Computed values

Crystal & Space group & System & Method & Remark & Result \\
\hline
Mg4BaSi3 & P4/mmm & DFT-r2SCAN optimised crystal structure & DFT (PBEsol) & - & ρλ along the a axis at constant λ 50.0 ×10⁻¹⁶ Ω m²; c-axis ρ₀λ figure of merit in the constant-mean-free-path approximation 92.4 ×10⁻¹⁶ Ω m²; ρ×λ figure of merit (constant mean free path, from the isotropic average of the conductivity tensor) 59.1 ×10⁻¹⁶ Ω m² \\
Sn4Hf5 & P63/mcm & DFT-r2SCAN optimised crystal structure & DFT (PBEsol) & - & ρλ along the a axis at constant λ 34.1 ×10⁻¹⁶ Ω m²; c-axis ρ₀λ figure of merit in the constant-mean-free-path approximation 14.1 ×10⁻¹⁶ Ω m²; ρ×λ figure of merit (constant mean free path, from the isotropic average of the conductivity tensor) 23.2 ×10⁻¹⁶ Ω m² \\
CdCu2Ca5 & I4/mcm & DFT-r2SCAN optimised crystal structure & r2SCAN+SOC & - & ρλ along the a axis at constant λ 19.6 ×10⁻¹⁶ Ω m²; c-axis ρ₀λ figure of merit in the constant-mean-free-path approximation 26.1 ×10⁻¹⁶ Ω m²; ρ×λ figure of merit (constant mean free path, from the isotropic average of the conductivity tensor) 21.4 ×10⁻¹⁶ Ω m² \\
trigonal BaSi2 & P-3m1 & r2SCAN structure & r2SCAN+SOC & - & ρλ along the a axis at constant λ 25.7 ×10⁻¹⁶ Ω m²; c-axis ρ₀λ figure of merit in the constant-mean-free-path approximation 34.6 ×10⁻¹⁶ Ω m²; ρ×λ figure of merit (constant mean free path, from the isotropic average of the conductivity tensor) 28.1 ×10⁻¹⁶ Ω m² \\
Ni2ScSi2 & I4/mmm & DFT-r2SCAN optimised crystal structure & HSE06 hybrid DFT & - & ρλ along the a axis at constant λ 11.8 ×10⁻¹⁶ Ω m²; c-axis ρ₀λ figure of merit in the constant-mean-free-path approximation 6.25 ×10⁻¹⁶ Ω m²; ρ×λ figure of merit (constant mean free path, from the isotropic average of the conductivity tensor) 9.12 ×10⁻¹⁶ Ω m² \\
B2 AlSc & Pm-3m & DFT-r2SCAN optimised crystal structure & r2SCAN meta-GGA & - & ρ₀λ product (constant mean free path approximation) 19.7 ×10⁻¹⁶ Ω m² \\
Ga5Mg2 & I4/mmm & DFT-r2SCAN optimised crystal structure & HSE06 hybrid DFT & - & ρλ along the a axis at constant λ 16.9 ×10⁻¹⁶ Ω m²; c-axis ρ₀λ figure of merit in the constant-mean-free-path approximation 30.0 ×10⁻¹⁶ Ω m²; ρ×λ figure of merit (constant mean free path, from the isotropic average of the conductivity tensor) 19.7 ×10⁻¹⁶ Ω m² \\
beta-PbLi & - & - & RPBE & not checked against measurements; the phonons aren't converged; the lattice has imaginary phonons at 295 K in one or more functionals & ρ₀λ product (constant mean free path approximation) 8.93 ×10⁻¹⁶ Ω m² \\
IrYSi & Pnma & r2SCAN-optimized geometry with lattice parameters b < a < c & r2SCAN+SOC & - & ρλ along the a axis at constant λ 41.2 ×10⁻¹⁶ Ω m²; ρλ along the b axis at constant λ 22.5 ×10⁻¹⁶ Ω m²; c-axis ρ₀λ figure of merit in the constant-mean-free-path approximation 33.1 ×10⁻¹⁶ Ω m²; ρ×λ figure of merit (constant mean free path, from the isotropic average of the conductivity tensor) 30.3 ×10⁻¹⁶ Ω m² \\
InPd3 & Pm-3m & - & r2SCAN+SOC & not checked against measurements & ρ₀λ product (constant mean free path approximation) 10.2 ×10⁻¹⁶ Ω m² \\
LiIr & P-6m2 & - & r2SCAN+SOC & not checked against measurements & ρλ along the a axis at constant λ 6.76 ×10⁻¹⁶ Ω m²; c-axis ρ₀λ figure of merit in the constant-mean-free-path approximation 382 ×10⁻¹⁶ Ω m²; product of bulk resistivity and electron mean free path, averaged over current directions, with constant mean free path 10.1 ×10⁻¹⁶ Ω m² \\
GaCu2Sr & R-3m & DFT-r2SCAN optimised crystal structure & HSE06 hybrid DFT & - & ρλ along the a axis at constant λ 8.85 ×10⁻¹⁶ Ω m²; c-axis ρ₀λ figure of merit in the constant-mean-free-path approximation 42.6 ×10⁻¹⁶ Ω m²; ρ×λ figure of merit (constant mean free path, from the isotropic average of the conductivity tensor) 12.0 ×10⁻¹⁶ Ω m² \\
CaZnSi & P63/mmc & r2SCAN structure & LAK & - & ρλ along the a axis at constant λ 140 ×10⁻¹⁶ Ω m²; c-axis ρ₀λ figure of merit in the constant-mean-free-path approximation 161 ×10⁻¹⁶ Ω m²; ρ×λ figure of merit (constant mean free path, from the isotropic average of the conductivity tensor) 146 ×10⁻¹⁶ Ω m² \\
RuY3 & Pnma & crystal structure from r2SCAN, cell edges c, a, b in order of increasing length & r2SCAN+SOC & - & ρλ along the a axis at constant λ 46.5 ×10⁻¹⁶ Ω m²; ρλ along the b axis at constant λ 33.4 ×10⁻¹⁶ Ω m²; c-axis ρ₀λ figure of merit in the constant-mean-free-path approximation 33.8 ×10⁻¹⁶ Ω m²; ρ×λ figure of merit (constant mean free path, from the isotropic average of the conductivity tensor) 37.0 ×10⁻¹⁶ Ω m² \\
Zr2Si & I4/mcm & r2SCAN structure & HSE06 hybrid DFT & - & ρλ along the a axis at constant λ 31.5 ×10⁻¹⁶ Ω m²; c-axis ρ₀λ figure of merit in the constant-mean-free-path approximation 11.8 ×10⁻¹⁶ Ω m²; ρ×λ figure of merit (constant mean free path, from the isotropic average of the conductivity tensor) 20.3 ×10⁻¹⁶ Ω m² \\
rocksalt ZrAs & - & DFT-r2SCAN optimised crystal structure & DFT (PBEsol) & the lattice has imaginary phonons at 295 K in one or more functionals & ρ₀λ product (constant mean free path approximation) 10.4 ×10⁻¹⁶ Ω m² \\
In7SrK2 & Cmcm & r2SCAN-optimized geometry with lattice parameters a < b < c & HSE06 hybrid DFT & - & ρλ along the a axis at constant λ 33.9 ×10⁻¹⁶ Ω m²; ρλ along the b axis at constant λ 47.8 ×10⁻¹⁶ Ω m²; c-axis ρ₀λ figure of merit in the constant-mean-free-path approximation 51.5 ×10⁻¹⁶ Ω m²; ρ×λ figure of merit (constant mean free path, from the isotropic average of the conductivity tensor) 43.0 ×10⁻¹⁶ Ω m² \\
skutterudite Ru4BaSb12 & - & DFT-r2SCAN optimised crystal structure & r2SCAN+SOC & - & ρ₀λ product (constant mean free path approximation) 63.0 ×10⁻¹⁶ Ω m² \\
Heusler AlScCu2 & - & - & HSE06 hybrid DFT & not checked against measurements & ρ₀λ product (constant mean free path approximation) 13.4 ×10⁻¹⁶ Ω m² \\
shandite-type Ni3Sn2S2 & R-3m & r2SCAN structure & LAK & - & ρλ along the a axis at constant λ 15.7 ×10⁻¹⁶ Ω m²; c-axis ρ₀λ figure of merit in the constant-mean-free-path approximation 30.6 ×10⁻¹⁶ Ω m²; ρ×λ figure of merit (constant mean free path, from the isotropic average of the conductivity tensor) 18.7 ×10⁻¹⁶ Ω m² \\
3R-Nb2CS2 & - & DFT-r2SCAN optimised crystal structure & DFT (PBEsol) & without dispersion, so weakly bound layers or chains may lie too far apart & ρλ along the a axis at constant λ 14.0 ×10⁻¹⁶ Ω m²; c-axis ρ₀λ figure of merit in the constant-mean-free-path approximation 147 ×10⁻¹⁶ Ω m²; ρ×λ figure of merit (constant mean free path, from the isotropic average of the conductivity tensor) 20.0 ×10⁻¹⁶ Ω m² \\
Pt13In9 & C2/m & r2SCAN structure, axes b < c < a & HSE06 hybrid DFT & - & ρ×λ figure of merit (constant mean free path, from the isotropic average of the conductivity tensor) 22.5 ×10⁻¹⁶ Ω m² \\
La2Sn5 & Cmmm & r2SCAN structure, axes a < c < b & HSE06 hybrid DFT & - & ρλ along the a axis at constant λ 21.1 ×10⁻¹⁶ Ω m²; ρλ along the b axis at constant λ 43.0 ×10⁻¹⁶ Ω m²; c-axis ρ₀λ figure of merit in the constant-mean-free-path approximation 23.9 ×10⁻¹⁶ Ω m²; ρ×λ figure of merit (constant mean free path, from the isotropic average of the conductivity tensor) 26.7 ×10⁻¹⁶ Ω m² \\
Pt2Ga & Pmma & r2SCAN structure, axes b < c < a & r2SCAN meta-GGA & - & ρλ along the a axis at constant λ 59.4 ×10⁻¹⁶ Ω m²; ρλ along the b axis at constant λ 40.8 ×10⁻¹⁶ Ω m²; c-axis ρ₀λ figure of merit in the constant-mean-free-path approximation 80.9 ×10⁻¹⁶ Ω m²; ρ×λ figure of merit (constant mean free path, from the isotropic average of the conductivity tensor) 55.8 ×10⁻¹⁶ Ω m² \\